Calculated properties

hcp Ag (space group P63/mmc), Mo substituting for Ag, 1 in 36 by DFT (PBEsol) -> electronic DOS in a window of about ±0.4 eV centered on the Fermi energy 0.366 states/eV per atom, near-E$_{F}$ spin polarization -1.54 %, total magnetization of the cell 2.111 Bohr magnetons, largest local magnetic moment (spin contribution) 1.829 Bohr magnetons